First-principles data

## AbA-BcB-AbA-BaB-AcA-stacked 5-layer WS2, stacking listed bottom to top, anions in uppercase
rev-vdW-DF2 with spin-orbit coupling results
remark: not checked against measurements
avg. ESP at layer 2 atoms minus avg. ESP at layer 1 atoms (bottom-up numbering): -50.8 mV
avg. ESP at layer 3 atoms minus avg. ESP at layer 2 atoms (bottom-up numbering): 59.1 mV
avg. ESP at layer 4 atoms minus avg. ESP at layer 3 atoms (bottom-up numbering): -0.1 mV
avg. ESP at layer 5 atoms minus avg. ESP at layer 4 atoms (bottom-up numbering): -67.7 mV

## 7-layer stack of BN in Ab Bc Ca Ab Bc Ca Ab stacking, stacking listed bottom to top, anions in uppercase
optB86b-vdW results
remark: not checked against measurements
avg. ESP at layer 2 atoms minus avg. ESP at layer 1 atoms (bottom-up numbering): 163.3 mV
avg. ESP at layer 3 atoms minus avg. ESP at layer 2 atoms (bottom-up numbering): 147.8 mV
avg. ESP at layer 4 atoms minus avg. ESP at layer 3 atoms (bottom-up numbering): 147.0 mV
avg. ESP at layer 5 atoms minus avg. ESP at layer 4 atoms (bottom-up numbering): 146.7 mV
avg. ESP at layer 6 atoms minus avg. ESP at layer 5 atoms (bottom-up numbering): 145.2 mV
avg. ESP at layer 7 atoms minus avg. ESP at layer 6 atoms (bottom-up numbering): 117.9 mV

## 3-layer WSe2 slab with the stacking sequence AbA BcB CaC, stacking listed bottom to top, anions in uppercase
rev-vdW-DF2 with spin-orbit coupling results
remark: not checked against measurements
avg. ESP at layer 2 atoms minus avg. ESP at layer 1 atoms (bottom-up numbering): -42.4 mV
avg. ESP at layer 3 atoms minus avg. ESP at layer 2 atoms (bottom-up numbering): -61.3 mV

## 4L MoS2 (AbA/BcB/CbC/AcA), stacking listed bottom to top, anions in uppercase
rev-vdW-DF2 with spin-orbit coupling results
remark: not checked against measurements
avg. ESP at layer 2 atoms minus avg. ESP at layer 1 atoms (bottom-up numbering): -53.0 mV
avg. ESP at layer 3 atoms minus avg. ESP at layer 2 atoms (bottom-up numbering): 0.0 mV
avg. ESP at layer 4 atoms minus avg. ESP at layer 3 atoms (bottom-up numbering): 53.0 mV